{"formula": "Ir(CH₂CHCH₂)(CH₂CHCH) adsorbed on Si-terminated IrSi(011) (axes b < a < c)", "xc": "rev-vdW-DF2", "shortest bond from adsorbate Ir to surface Si [Å]": 2.42, "shortest bond from adsorbate Ir to surface Ir [Å]": 2.82, "shortest bond from adsorbate C to surface Si [Å]": 1.90, "shortest bond from adsorbate C to surface Ir [Å]": 2.19, "longest Ir-C bond length within the adsorbate [Å]": 2.32, "longest C-C bond length within the adsorbate [Å]": 1.53}